With RPBE//rev-vdW-DF2, we obtain for NH<sub>2</sub>N* → NHN* + H* on Ru(10-15) an E<sub>TS</sub> − E<sub>IS</sub>, with the adsorbed reactant as initial state of 0.74 eV.
With optB88-vdW//rev-vdW-DF2, we obtain for CHCHO* → C<sub>2</sub>H<sub>2</sub>* + O* on Rh(211) (remark: the same calculation in rev-vdW-DF2 missed its lab check) an E<sub>TS</sub> − E<sub>IS</sub>, with the adsorbed reactant as initial state of 0.75 eV.
With r²SCAN+rVV10//rev-vdW-DF2, we obtain for the reaction Ni(dmap)2* → Ni(dmap)* + dmap* on Al/Ni-terminated NiAl(110) (dmap: 1-dimethylamino-2-propoxide) (remark: the same calculation in rev-vdW-DF2 missed its lab check; the barrier may be far too high, as the path may not begin at the reactant's lowest pose; DFT didn't follow the whole path) an E<sub>TS</sub> − E<sub>IS</sub>, with the adsorbed reactant as initial state of 1.10 eV and a transition-state energy relative to the gas-phase reactant of -1.40 eV.
With RPBE//rev-vdW-DF2, we obtain for the reaction SiHF3* → SiHF2* + F* on Si/Ti-terminated C54-TiSi2(131) (axes a < b < c) (remark: the barrier may be too low, as DFT didn't follow the whole path) an E<sub>TS</sub> − E<sub>IS</sub>, with the adsorbed reactant as initial state of 0.05 eV and a transition-state energy relative to the gas-phase reactant of -0.42 eV.